Calculated properties

1. CaAgAs in P-62m, (10-10) surface: r²SCAN surface energy γ 0.96 J/m^2
2. tetragonal TaHf₂Ge₂ in P4/mbm, (2 0 1) surface: r²SCAN surface energy γ 2.04 J/m^2
3. orthorhombic Fe₂ScSi₂ in Pbcm, (0 1 1) surface: r²SCAN surface energy γ 1.89 J/m^2
4. α-As₄S₄, (1 1 0) surface: r2SCAN+rVV10 surface energy γ 0.19 J/m^2
5. orthorhombic InPd₂Ba in Pnma, (2 0 1) surface: r²SCAN surface energy γ 0.76 J/m^2
6. tetragonal SnLa₂CaN in P4/mmm, (0 0 1) surface: r²SCAN surface energy γ 0.84 J/m^2
7. orthorhombic Sn₆NiTm₂ in Cmmm, (0 1 0) surface, NM calculation: r2SCAN+rVV10 surface energy γ 1.08 J/m^2
8. Zr5Sn3 in P63/mcm, (11-22) surface: r²SCAN surface energy γ 1.58 J/m^2
9. rhombohedral MgPbO₃ in R3̄, (112̄6) surface: r²SCAN surface energy γ 1.23 J/m^2
10. CrB-type TaB, (0 0 1) surface: r²SCAN surface energy γ 3.61 J/m^2
11. Li2Ta4O11 in R-3c, (11-20) surface: r²SCAN surface energy γ 1.10 J/m^2
12. monoclinic Ti₆Sr₂O₁₃ in C2/m, (4 0 1) surface: r²SCAN surface energy γ 0.93 J/m^2